Task: estimate the r²SCAN result for monoclinic Y4BiP2Se (P2/m, monoclinic).
Answer: softest optical mode frequency at q = 0 (negative if unstable) 83.81 1/cm

Task: estimate the r²SCAN+rVV10 result for hexagonal molybdenum ditelluride (MoTe2) (P-6m2, hexagonal).
Answer: softest optical mode frequency at q = 0 (negative if unstable) 117.8 1/cm

Task: estimate the r²SCAN result for tetragonal Be2CdHgS4 (I-4, tetragonal).
Answer: softest optical mode frequency at q = 0 (negative if unstable) 58.98 1/cm, average κ_L at 300 K 3.685 W/m-K, in-plane (⊥ c) lattice thermal conductivity at 300 K 3.961 W/m-K and average lattice thermal conductivity of the isotopically pure crystal at 300 K 3.738 W/m-K

Q: What does PET-MAD-S 1.6 (machine-learned potential) give for orthorhombic ZrWN (Imma, orthorhombic)?
A: The softest optical mode frequency at q = 0 (negative if unstable) is 103.2 1/cm.

Task: estimate the HSE result for D03 triiron aluminide (remark: doubtful: the run may have ended in a false, metastable or unconverged electronic or spin state).
Answer: softest optical mode frequency at q = 0 (negative if unstable) 158.7 1/cm

Task: estimate the GGA-PBEsol result for hexagonal BaHSCl (P63mc, hexagonal).
Answer: softest optical mode frequency at q = 0 (negative if unstable) 43.14 1/cm, ⟨ε_∞⟩ 3.479, mean long-wavelength refractive index 1.865 and linear birefringence (e-ray index minus o-ray index) -0.076

Task: estimate the HSE06+D3 result for triclinic YBrCl2 (P1, triclinic).
Answer: softest optical mode frequency at q = 0 (negative if unstable) 44.14 1/cm

Task: estimate the LDA result for tetragonal zinc indium selenide (ZnIn2Se4) (P-42m, tetragonal).
Answer: softest optical mode frequency at q = 0 (negative if unstable) 51.12 1/cm

Task: estimate the r²SCAN result for monoclinic MgSnP2O8 (C2/m, monoclinic) (-1.5% biaxial strain parallel to (100)).
Answer: softest optical mode frequency at q = 0 (negative if unstable) 163.1 1/cm, ⟨ε_∞⟩ 2.894 and mean long-wavelength refractive index 1.701

Q: What does r²SCAN give for hexagonal Y2Ni2Te (P-6m2, hexagonal) (+1% biaxial strain parallel to (0001))?
A: The softest optical mode frequency at q = 0 (negative if unstable) is 80.57 1/cm.

Task: estimate the r²SCAN result for rhombohedral Sc4YAl3N8 (R3m, rhombohedral).
Answer: softest optical mode frequency at q = 0 (negative if unstable) 76.14 1/cm, average κ_L at 300 K 7.721 W/m-K, in-plane (⊥ c) lattice thermal conductivity at 300 K 7.822 W/m-K, c-axis component of the lattice thermal conductivity tensor at 300 K 7.520 W/m-K and average lattice thermal conductivity of the isotopically pure crystal at 300 K 7.723 W/m-K

Q: What does MACE-MPA-0 (machine-learned potential) give for monoclinic AlIn2Se2S2 (C2/m, monoclinic)?
A: The softest optical mode frequency at q = 0 (negative if unstable) is 29.04 1/cm.